Computed values

DD-PBE0 on HSE06 geometries predicts that the Tc$_\text{Al}$ defect in w-AlN (charge +1, spin 1/2, about Cs symmetry, nucleus: Al with 4 N at 1.86 to 1.92 Å, 3.14 Å from the atom with the most spin, mean of 2 alike) (remark: the isotropic part lacks core polarization) has an isotropic ²⁷Al HFCC of 6.58 MHz and a ²⁷Al anisotropic hyperfine constant b (A∥ = a + 2b) of 1.16 MHz.
r²SCAN on HSE06 geometries predicts that the Re$_\text{Al}$ defect in corundum (Al$_{2}$O$_{3}$) (charge -1, spin 1/2, about C1 symmetry, nucleus: Al with 6 O at 1.81 to 1.98 Å, 3.47 Å from the atom with the most spin) (remark: the isotropic part lacks core polarization) has an isotropic ²⁷Al HFCC of 13.2 MHz and a ²⁷Al anisotropic hyperfine constant b (A∥ = a + 2b) of 1.00 MHz.